Calculated properties

| formula | space group | system | functional | remark | diffusion activation energy at constant vacancy concentration [eV] |
|---|---|---|---|---|---|
| V2AlC (vanadium aluminum carbide) | P63/mmc | vacancy-mediated migration of Cr, on Al's site, paired with a vacancy of Al | optB86b-vdW on r²SCAN geometries | the same calculation in r2SCAN missed its lab check | 1.05 |
| Ta2AlC | P63/mmc | Ti migration by the vacancy mechanism, starting from Ti on Al's site and a vacancy of Al, whose lowest pair has Ti moved to Ta's site | PBEsol on r²SCAN geometries | the same calculation in r2SCAN missed its lab check | 1.17 |
| Nb2N | P-31m | Be migration by the vacancy mechanism, on Nb's site, paired with a vacancy of Nb | RPBE on r²SCAN geometries | the same calculation in r2SCAN missed its lab check | 2.21 |
| MoP (molybdenum phosphide) | P-6m2 | vacancy-mediated migration of In, on P's site, paired with a vacancy of P | r2SCAN meta-GGA | this method missed its lab check | 1.86 |